First-principles data

tetragonal In4CuAu (space group #123), -0.5% biaxial strain in the (110) plane by HSE -> density of states within about 0.2 eV of the Fermi level 0.295 states/eV per atom, energy relative to the unstrained cell 0.416 meV/atom, mean in-plane stress, positive in tension -0.618 GPa
NiAs-type IrSn (space group P63/mmc) by GGA-PBEsol -> lowest optical phonon at the zone centre (negative if imaginary) 104.4 cm⁻¹
CsCoS2 (space group Immm), -2.4% uniaxial strain along [001] by PBEsol+DMFT -> largest lasting moment of a d shell in the paramagnet 0.692 μB, largest instantaneous moment of a d shell 1.673 μB, mass enhancement of the quasiparticles 1.674
monoclinic MgV2O6 (magnesium metavanadate) (space group #12), -1.6% biaxial strain in the (010) plane by HSE -> calculated smallest direct gap 4.435 eV
tetragonal In2Zn2Zr3Hf (space group #107) by LDA -> density of states within about 0.4 eV of the Fermi level 0.828 states/eV per atom
monoclinic AgMo3 (space group #10) by GGA-PBEsol -> energy of formation 0.4 eV per atom
Mg2Al2S3Te2 (space group P-3m1) by HSE06+D3 -> calculated smallest direct gap 3.721 eV
rhombohedral Lu4Ba3O9 (space group #146), +1.2% biaxial strain in the (10-10) plane by r²SCAN -> energy relative to the unstrained cell 3.245 meV/atom, mean in-plane stress, positive in tension 2.668 GPa
monoclinic Sb4O2S2TeSe (space group #8), +2% uniaxial strain along [010] by PET-OMat-S+D3(BJ) (machine-learned potential) -> lowest optical phonon at the zone centre (negative if imaginary) 31.61 cm⁻¹
RhSn2 (space group I4/mcm), +1% biaxial strain in the (001) plane by TM -> density of states within about 0.2 eV of the Fermi level 0.386 states/eV per atom, energy relative to the unstrained cell 2.311 meV/atom, mean in-plane stress, positive in tension 2.512 GPa
Ga3Al3P4As2 (space group P3m1) by r²SCAN -> hole mass (harmonic mean over directions) 0.281 m_e
rhombohedral As2SSe2 (space group #166) by LDA (remark: without LO-TO splitting) -> top optical phonon 270 cm⁻¹
tetragonal SnCd4Se5 (space group #139), on the lattice of Cd4SnS5 by GGA-PBEsol (remark: without LO-TO splitting) -> top optical phonon 212 cm⁻¹
C54 TiGe2 (space group Fddd), +1% biaxial strain in the (001) plane by PET-MAD-S 1.6 (machine-learned potential) (remark: without LO-TO splitting) -> top optical phonon 310 cm⁻¹
rhombohedral SnPb3STe3 (space group #160), +1% uniaxial strain along [0001] by HSE -> lattice constant a 4.467 Å, lattice constant c 44.49 Å, density 7.484 g/cm³, mean distance to the nearest neighbour 3.095 Å, shortest distance from Te to its first shell of neighbours 3.105 Å, longest distance from Te to its first shell of neighbours 3.343 Å
orthorhombic In3ZnAg4La2 (space group #38), +2.25% shear strain between [100] and [010] by GGA-PBEsol (remark: without LO-TO splitting) -> top optical phonon 229 cm⁻¹